{"formula": "ZrTiZn4", "sg": "F-43m", "xc": "r²SCAN+rVV10", "N(E) within ~0.2 eV of E_F [states/eV per atom]": 0.383, "spin polarisation near the Fermi level [%]": 11.76, "largest single-site spin moment (m_max) [μ_B]": 1.500}
{"formula": "tetragonal PtCaSiGe2", "sg": "I4mm", "xc": "SCAN", "N(E) within ~0.2 eV of E_F [states/eV per atom]": 0.298}